{"formula": "F on O's site in a stack of orthorhombic Hf0.5Zr0.5O2 between W(001) electrodes with 6.0 more O per nm²", "case": "1.9 Å from the electrode's outer plane at interface 2, at a site bonded to 1 Hf + 2 W, 7.5×10¹³ per cm²", "xc": "PBEsol", "remark": "one site in one model; only its sign was checked against measurements", "shift of the electron barrier (positive if the effective work function rises) [eV]": -0.03}